We ran DFT (r2SCAN) on alpha-tungsten carbide and found that its resistivity times mean free path, ρλ (along c) is 29.85 10⁻¹⁶ Ω m². We ran PET-OMAD-S (machine-learned potential) on Ge5Si3 (space group P3m1, trigonal) (-0.5% [11-20] uniaxial strain) and found that its energy relative to the unstrained cell is 0.216 meV/atom and its uniaxial stress, positive in tension is -0.618 GPa.